Simulation summary

Task: estimate the HSE06 hybrid DFT result for Zr3SiO8 (space group I-42m, no. 121) (keeping the Zr3GeO8 lattice).
Answer: computed band gap 5.57 eV

Q: What does DFT (PBEsol) give for Al2C3 (space group C2/m, no. 12) (keeping the Mg2C3 lattice)?
A: The computed band gap is 0.00 eV.

Q: What does HISS give for BiCuO4 (space group Cmmm) (-1% biaxial strain in the (001) plane) (remark: doubtful: it relaxed to a cell whose proportions differ from the given one's by over 8%)?
A: The computed band gap is 0.00 eV.

Q: What does mBEEF give for LiAu2Sn (space group Fm-3m, no. 225)?
A: The computed band gap is 0.00 eV.

Task: estimate the HISS+SOC result for SrPd (space group R-3m).
Answer: computed band gap 0.00 eV

Task: estimate the rMS-RPBEl result for Cu6ZnAl (space group P-6m2, no. 187).
Answer: computed band gap 0.00 eV

Q: What does HSEsol give for Cs2NbO3F (space group I4mm, no. 107)?
A: The computed band gap is 2.84 eV.

Q: What does HSE06 hybrid DFT give for ZrCuIn (space group P6_3/mmc, no. 194)?
A: The computed band gap is 0.00 eV.

Task: estimate the SCAN+rVV10 result for ScAl4P3Se3 (space group Pmm2).
Answer: computed band gap 0.76 eV

Q: What does evGW0@r²SCAN give for Sc3Al3P2O6 (space group C2/m)?
A: The computed band gap is 3.14 eV.

Task: estimate the HSE06 hybrid DFT result for YLuV2Se8 (space group I-4) (+1.5% biaxial strain in the (001) plane).
Answer: computed band gap 0.88 eV

Task: estimate the HSE06 hybrid DFT result for Al2In2PAsSb2 (space group Cm, no. 8) (-1% axial strain in the [100] direction).
Answer: computed band gap 0.44 eV

Q: What does HSE06 hybrid DFT give for Mg4BiAsN6 (space group Cm, no. 8) (keeping the Mg4BiSbN6 lattice)?
A: The computed band gap is 2.21 eV.

Q: What does BLYP give for Ni2AuSn2 (space group P3m1) (at 12 GPa)?
A: The computed band gap is 0.00 eV.

Task: estimate the HSE06 hybrid DFT result for TiTaAlC (space group P6_3mc, no. 186).
Answer: computed band gap 0.00 eV

Q: What does TPSSh give for AgAu2TeSe3Cl (space group Cm, no. 8)?
A: The computed band gap is 1.44 eV.

Task: estimate the HSE06 hybrid DFT result for Co6Zn3Sn2Pb (space group Immm, no. 71).
Answer: computed band gap 0.00 eV

Q: What does PBEsol+D3 give for LaHS2 (space group P2_1/m, no. 11)?
A: The computed band gap is 2.10 eV.

Task: estimate the HSE06 hybrid DFT result for YLuTi2N2O4 (space group C2, no. 5).
Answer: computed band gap 2.56 eV

Task: estimate the HSE06 hybrid DFT result for CsMgCuSe2 (space group Cmme).
Answer: computed band gap 3.38 eV

Task: estimate the HSE06 hybrid DFT result for orthorhombic perovskite KNbO3 ((001) in-plane biaxial strain of -2.4%).
Answer: computed band gap 3.51 eV

Q: What does HSE03 give for Pt2Cd3 (space group P-3m1, no. 164)?
A: The computed band gap is 0.00 eV.

Task: estimate the SG4 result for Pb2SnSeTe2 (space group Cm).
Answer: computed band gap 0.15 eV

Task: estimate the B1WC result for AgAsSe (space group Pnma, no. 62) (remark: doubtful: the k-points may have missed a band edge, or a crossing of bands).
Answer: computed band gap 0.18 eV

Q: What does vdW-DF3-opt2 give for Rb2Pt3Se4 (space group Fmmm)?
A: The computed band gap is 0.84 eV.

Q: What does SCAN give for Ba2Pb3SnS6 (space group C2, no. 5)?
A: The computed band gap is 1.44 eV.

Q: What does GW (G₀W₀@r²SCAN) give for In2GaPAs2 (space group Imm2, no. 44)?
A: The computed band gap is 0.85 eV.

Q: What does DFT-LDA give for TiNbTa4 (space group F-43m) (on the lattice of TiNbCr4)?
A: The computed band gap is 0.00 eV.

Task: estimate the rev-vdW-DF2 result for Sb4Al3PAs6 (space group R3m, no. 160).
Answer: computed band gap 0.00 eV

Q: What does DD-r²SCANH give for InAlGa2TeSe3 (space group Cm, no. 8)?
A: The computed band gap is 1.78 eV.

Task: estimate the DD-RSH-CAM result for ZnHfSiO5 (space group C2/c, no. 15).
Answer: computed band gap 7.52 eV

Task: estimate the DFT-LDA result for InGaO3 (space group Cmc2_1, no. 36) (+0.75% axial strain in the [100] direction).
Answer: computed band gap 1.52 eV
Experiment gives unstrained InGaO3 (β-Ga2O3 type, C2/m) a band gap of 3.3 eV (approximate).